{"formula": "InGaZnO4 (amorphous, quench rate = 3 K/ps)", "case": "O atom (bonded to 2 In and 1 Ga; 3.55 Å from the defect) at interstitial H (charge -1; as a hydroxyl; nearest metals Ga at 2.4 Å, Zn at 2.5 Å, Zn at 2.9 Å, Zn at 2.9 Å and Ga at 3.1 Å)", "xc": "r²SCAN", "remark": "such values missed their lab check; a learned potential made the glass; metals trap two of the electrons, and in HSE06 such forms are almost never as stable as charge +1", "NQCC C_Q for ¹⁷O [MHz]": 4.38, "quadrupolar asymmetry parameter ηQ": 0.62}